DFT (PBE) predicts that a Pb substitutional on In in half-Heusler LiInSn (1 in 8) has a cell parameter a of 6.828 Å, a mean distance between the dopant and its 4 nearest neighbours of 3.041 Å and a ΔV/V (per-atom volumes) of 2.233 %.
DFT (PBEsol) gives PdSe in P-3m1 a cell parameter a of 3.826 Å and a c of 5.634 Å.
DFT (PBE) gives a P substitutional on O in InCu3O2 in R-3m, #166 (1 in 8) a cell parameter a of 5.987 Å, a c of 9.950 Å, a mean distance between the dopant and its 3 nearest neighbours of 2.173 Å and a ΔV/V (per-atom volumes) of 3.067 %.
r2SCAN meta-GGA predicts that a Cu substitutional on Ni in CoPt2NiSi4 in Pm, #6 (1 in 4) has a cell parameter a of 5.345 Å, a lattice constant b of 3.422 Å, a c of 5.858 Å, a mean distance between the dopant and its 10 nearest neighbours of 2.556 Å and a ΔV/V (per-atom volumes) of 0.651 %.
DFT (PBEsol) gives MnFe3Ni2 in P4/mmm (remark: doubtful) a cell parameter a of 2.452 Å and a c of 10.58 Å.
DFT-LDA predicts that ordered Sn0.25Ge0.375Si0.375 in P3m1, #156 has a cell parameter a of 4.064 Å and a c of 13.32 Å.
DFT (PBE) gives Si substituting for In in InGaAl2O6 in R3 (1 in 4) a cell parameter a of 5.038 Å, a c of 13.48 Å, a mean distance between the dopant and its 6 nearest neighbours of 1.875 Å and a ΔV/V (per-atom volumes) of -1.297 %.
DFT (PBEsol) predicts that Ga5P2As3 in Imm2 has a cell parameter a of 3.942 Å, a lattice constant b of 19.69 Å, a c of 5.566 Å, a density of 4.883 g/cm3, a ⟨dNN⟩ of 2.386 Å and a shortest nearest-neighbor distance of 2.356 Å.